Task: estimate the DFT-HSE06 result for the point defect N_i in indium gallium zinc oxide (InGaZnO4) [P2/m] (spin-1 center with charge +1 and pseudo-Cs symmetry, Ga/Zn row-ordered model) (remark: such values missed their lab check; this charge is never the stable one; not corrected for spin contamination; values under 150 MHz may be the supercell's).
Answer: ZFS parameter D (spin-spin only) 33737 MHz and magnitude of the spin-spin contribution to the fine-structure parameter E 81 MHz

Task: estimate the r2SCAN on HSE06 geometries result for the point defect N_O in alpha-quartz O2Si [P3_221] (charge state +1, total spin 1, approximate point group C1) (remark: such values missed their lab check; HSE06, which gave the structure, may spread the hole too far; not corrected for spin contamination).
Answer: ZFS parameter D (spin-spin only) 48730 MHz and magnitude of the spin-spin contribution to the fine-structure parameter E 283 MHz